Simulation summary

crystal; space group; theory; volume [Å3/atom]
InGeSbO6; P42nm; HSE; 11